BaSr (P-3m1), (10-10) surface, 14.7 Å film; HSE; calculated band gap: 0.00 eV
Cs<sub>2</sub>AsP<sub>2</sub> (No. 12); PET-OMat-S (machine-learned potential); bulk modulus: 12 GPa
Ta2Mn3Au (P63/mmc); r²SCAN; density of states within about 0.4 eV of the Fermi level: 0.838 states/eV per atom
Ni<sub>5</sub>Ag<sub>3</sub> intermetallic (No. 69); EAM (force field); elastic Debye temperature: 252.3 K
Au<sub>3</sub>Sn<sub>2</sub>Ge<sub>2</sub> (gold tin germanide) (No. 12); PET-OMat-S (machine-learned potential); bulk modulus: 60 GPa
Pd4Au (Immm), neutral Pd-on-Au antisite, 35-atom cell, Pd-rich; r²SCAN; defect formation energy: 0.03 eV
Ti<sub>4</sub>CP<sub>2</sub>N (No. 164), (11-20) facet, 4.7-Å-thick slab; r²SCAN; mean distance to the nearest neighbour: 2.138 Å; distance between the film's outermost nuclei: 3.773 Å; shortest distance between two atoms: 1.973 Å
BeCu2Cl4 (I-42m), neutral Be-on-Cu antisite, 35-atom cell; r²SCAN; mean outward shift of the defect site's first shell of neighbours: -0.281 Å; largest shift of a host atom: 0.983 Å
Al2S2Te (I41md); HSE; hole mass (harmonic mean over directions): 1.727 m_e
TiVSi<sub>4</sub> (titanium vanadium silicide) (No. 12), (001) facet, 14.2-Å-thick slab; GGA-PBEsol; work function: 4.34 eV
SrPd2In (Pmmn); r²SCAN; density of states within about 0.4 eV of the Fermi level: 0.366 states/eV per atom
ordered CdSe<sub>0.125</sub>Te<sub>0.875</sub> (No. 160), Cl-for-Te substitution (site 5 of 7), x_Cl = 14.3%; r²SCAN (remark: doubtful); net spin moment of the cell: 0.111 μB; largest spin moment on one atom: 0.035 μB
TiMoSi (titanium molybdenum silicide) (No. 189), (10-10) facet, 11.9-Å-thick slab; HSE12s; work function: 4.29 eV
La<sub>2</sub>Ni<sub>3</sub>P<sub>4</sub> (lanthanum nickel phosphide) (No. 115), Co-for-Ni substitution (site 3 of 3), substituted fraction x = 1/12; MACE-MPA-0 (machine-learned potential); substitution energy: 0.33 eV
Ta<sub>4</sub>Nb<sub>3</sub>V intermetallic (No. 123), neutral Nb vacancy (14-fold site), 32-atom cell, chemical potentials of the pure elements; r²SCAN; defect formation energy: 3.18 eV
Cd<sub>2</sub>Mg<sub>5</sub>ZnTe<sub>8</sub> (cadmium magnesium zinc telluride) (No. 38); HSE; density: 4.445 g/cm³; mean distance to the nearest neighbour: 2.759 Å; lattice constant a: 9.116 Å; lattice constant b: 9.122 Å; lattice constant c: 12.87 Å; mean distance from Zn to its 4 nearest neighbours: 2.690 Å